First-principles data

| Formula | Space group | experimental value | Theory | Result |
|---|---|---|---|---|
| rhombohedral InLiS2 | R3m | InLiS2 (orthorhombic, Pna21): density = 3.54 g/cm³ | PBE | density 3.292 g/cm³; mean distance to the nearest neighbour 2.427 Å; lattice constant a 4.025 Å; lattice constant c 20.05 Å; mean distance from the In site to its 4 nearest neighbours 2.529 Å |
| Li4NbO4 | I4/m | - | PBEsol | lattice constant a 7.629 Å; lattice constant c 3.265 Å; density 3.228 g/cm³; mean distance to the nearest neighbour 1.925 Å; shortest distance from Nb to its first shell of neighbours 1.935 Å; longest distance from Nb to its first shell of neighbours 1.935 Å |